When L21 Cu2ZnAl in Fm-3m, cubic is calculated with DFT (r2SCAN), the interband ε2 (0.5 eV) is 1.8, the interband ε2 (0.75 eV) is 0.52, the interband ε2 (1 eV) is 0.24, the interband ε2 (1.25 eV) is 0.15, the interband ε2 (1.5 eV) is 0.52 and the interband ε2 (2 eV) is 27.
When Cu2RhSeS2 in C2/m, monoclinic is calculated with DFT (r2SCAN), the interband ε2 (0.5 eV) is 24, the interband ε2 (0.75 eV) is 15, the interband ε2 (1 eV) is 15, the interband ε2 (1.25 eV) is 19, the interband ε2 (1.5 eV) is 17 and the interband ε2 (2 eV) is 12.